Simulation summary

Q: What does RPBE//rev-vdW-DF2 give for CH2CCHC on the (111) surface of rhodium (remark: the same calculation in rev-vdW-DF2 missed its lab check)?
A: The formation energy relative to CH4(g) and H2(g) is 5.35 eV.

Q: What does r2SCAN on HSE06 geometries give for interstitial H next to interstitial H in monoclinic ZrO2 in P21/c (charge +1, spin 1/2, about C1 symmetry, nucleus: Zr with 7 O at 2.04 to 2.32 Å, 4.0 Å from the atom with the most spin) (remark: not checked against measurements; this charge is never the stable one)?
A: The quadrupolar coupling constant of ⁹¹Zr is -27.9 MHz.

Q: What does DFT (r2SCAN) give for an O atom (bonded to 1 In, 1 Ga and 2 Zn; 3.59 Å from the defect) at an O vacancy holding one H (charge -1; as H on metal; the missing O was bonded to 1 In and 2 Zn; nearest metals Zn at 1.9 Å, Zn at 2.3 Å, Zn at 2.9 Å, In at 2.9 Å and Zn at 3.3 Å) in amorphous In-Ga-Zn oxide (In:Ga:Zn = 1:1:2) (remark: such values missed their lab check; a learned potential made the glass; it may ionize in a larger cell; metals trap two of the electrons, and in HSE06 such forms are almost never as stable as charge +1; includes a lasting rearrangement of the glass)?
A: The NQCC C_Q for ¹⁷O is -2.90 MHz and the ηQ is 0.52.

Q: What does r2SCAN+rVV10 + harmonic transition-state theory on rescaled r2SCAN geometries and vibrations give for F_i migration in tetragonal niobium trialuminide in I4/mmm, #139 (in the fastest direction, within the (001) plane, under 1 bar of F2, as if the solution stayed dilute and no compound formed) (remark: not checked against measurements; a lower path may have been missed; the barrier differs much at the rougher settings that chose the path; beyond the dilute limit, so only a formal value)?
A: The log₁₀[Φ/(atoms m⁻¹ s⁻¹)] at 100 °C is 22.4, the log₁₀[Φ/(atoms m⁻¹ s⁻¹)] at 400 °C is 20.5 and the log₁₀[Φ/(atoms m⁻¹ s⁻¹)] at 800 °C is 19.8.

Task: estimate the optB88-vdW//rev-vdW-DF2 result for a hexagonal MoSi2(10-11) slab with a layer of C adatoms on its Si-terminated surface (1.07 nm² cell) (remark: not checked against measurements).
Answer: average formation energy per adsorbate at a coverage of 0.9 nm⁻², relative to gas-phase CH4 and H2 1.59 eV

Task: estimate the r2SCAN+rVV10 result for a Cl atom (in ClW; bonded to W) of reacted WCl5 (split into ClW (on Mo) and 4 × Cl (on Mo)) on clean Mo(110) (coverage 0.89 per nm²) (remark: other products may be lower).
Answer: bond distance R(Cl–W) 2.29 Å and height z (z = 0 at the top heavy atom of the adsorbate-free surface) 4.1 Å

Q: What does DFT (r2SCAN) give for an O atom (bonded to 1 In, 1 Ga and 2 Zn; 2.48 Å from the defect) at an O vacancy holding one H (charge +1; as H on metal; the missing O was bonded to 2 In and 2 Zn; nearest metals Zn at 1.8 Å, Zn at 1.9 Å, In at 2.2 Å, In at 2.6 Å and Ga at 3.4 Å) in a-In–Ga–Zn–O with cation ratio In:Ga:Zn = 2:1:2 (remark: such values missed their lab check; a learned potential made the glass; the sign means little, as η is near 1)?
A: The NQCC C_Q for ¹⁷O is -2.11 MHz and the ηQ is 0.95.

Q: What does r2SCAN+rVV10//rev-vdW-DF2 give for the reaction Ni(Cp)* + H* → Ni* + CpH* on Ni-terminated δ-Ni2Si(100) (axes b < a < c) (remark: the same calculation in rev-vdW-DF2 missed its lab check; the saddle is only one stage's, and another may be higher; DFT didn't follow the whole path)?
A: The activation barrier from reactants adsorbed at infinite separation is 0.62 eV.

Task: estimate the DD-PBE0 result for a +2 charged peroxide defect (self-trapped holes) in amorphous indium gallium zinc oxide (In:Ga:Zn = 2:1:1) (on atoms within a few Å of an O site at the top of the valence band, originally bonded to Ga at 1.88 Å, Zn at 1.88 Å, Zn at 1.91 Å) (remark: a learned potential made the glass; not checked against measurements, and a related check on crystals missed; a single hole may be bound too weakly; one site in one model).
Answer: correlation energy U -0.73 eV

Q: What does harmonic transition-state theory on r2SCAN+rVV10//rev-vdW-DF2 give for the reaction SiCl4* → SiCl3* + Cl* on Ru(0001) (remark: the same calculation in rev-vdW-DF2 missed its lab check on barriers)?
A: The 200 °C forward rate constant, log10(k/s⁻¹) is 7.9, the 300 °C forward rate constant, log10(k/s⁻¹) is 8.8, the 400 °C forward rate constant, log10(k/s⁻¹) is 9.4, the log10 of the site-normalized backward rate constant in s⁻¹ at unit coverages, 300 °C is -13.6 and the common logarithm of the reaction probability per molecule striking the surface from the gas at 300 °C is -0.3.

Task: estimate the a collision-limit estimate on PBE0-D3(BJ) result for the gas-phase reaction [Sr(OH)2]2 → 2 Sr(OH)2 (remark: not checked against measurements).
Answer: log10 of the upper limit to the high-pressure-limit rate constant (s⁻¹) at 200 °C -9.0, log10 of the upper limit to the high-pressure-limit rate constant (s⁻¹) at 300 °C -4.5 and log10 of the upper limit to the high-pressure-limit rate constant (s⁻¹) at 400 °C -1.3

Task: estimate the transition-state theory on HSE06-D3(BJ)//r2SCAN+rVV10 result for the reaction iPrOH → OiPr* + H* (by O-H scission; iPrOH = isopropanol) on a-HfO2 slab with 6.7 surface OH per nm² (1.19 nm² cell, gas at 10 Pa) (remark: r2SCAN+rVV10 missed its lab check on sticking probabilities; one patch of a glass that a learned potential made; with estimated vibrations).
Answer: log10 of the forward rate constant from the adsorbed state (s⁻¹) at 250 °C 8.0

Q: What does r2SCAN+rVV10 give for the reaction O-Hf(C5H5)(NMe2)2* + NH3 → O-Hf(NH2)(NMe2)2* + CpH (co-reactant's ligand exchange; following O-H* + HfCp(NMe2)3 → O-Hf(C5H5)(NMe2)2* + HNMe2; the grafted Hf is bonded to one O of the surface) on silanol-terminated SiO2(101) in the α-cristobalite structure, αOH = 4.9 OH/nm² (single silanols only) (1.63 nm² cell) (remark: this method missed its lab check on barriers; a barrierless path may exist; a higher saddle may lie on the way)?
A: The activation energy from the adsorbed state is 1.57 eV, the TS energy vs. separated reactants is 0.83 eV, the reverse barrier height with respect to the products in their adsorbed state is 0.38 eV and the energetic span of the reaction path, desorption included (largest rise from any state to a later one) is 1.71 eV.

Q: What does r2SCAN ΔSCF give for an O atom (neighbours Ga at 1.83 Å (which has 5 O), Zn at 2.03 Å (4 O), In at 2.14 Å (6 O), In at 2.25 Å (5 O); 3.19 Å from the defect) at an O vacancy (charge 0; the missing O was bonded to 2 In and 1 Ga; nearest metals Ga at 1.6 Å, In at 1.8 Å, In at 2.4 Å, Ga at 3.3 Å and Zn at 3.4 Å) in amorphous InGaZnO4 (cooled at 3 K/ps) (remark: not checked against measurements; a learned potential made the glass)?
A: The ΔEB(O 1s) with respect to the pristine-film O average is -0.01 eV.

Q: What does optB88-vdW//r2SCAN+rVV10 give for the reaction HfCl4 → HfCl3* + Cl* at a full inhibitor layer of acetylacetone (enol) (bound by Hacac + OH* → C5H7O2* + H2O; 2.8 per nm²) on Cu2O(100) with 5.6 bridging OH per 100 Å² (model for the native oxide on copper) (1.43 nm² cell) (remark: not checked against measurements; from a constrained structure, not a true saddle; the top may be a constrained point on the way into the layer)?
A: The apparent activation energy relative to the separated reactants is 0.08 eV and the change in transition-state energy due to the inhibitor (inhibited − uninhibited, most favorable site on each) is 1.06 eV.

Q: What does G0W0 from r2SCAN + r2SCAN relaxation energies give for Ba-site Cu in rhombohedral barium titanate (remark: less sure for a partly filled d or f shell; the host's gap is unsure; not converged with the cell's size; not checked against measurements)?
A: The (0/+) CTL above the VBM is 1.34 eV.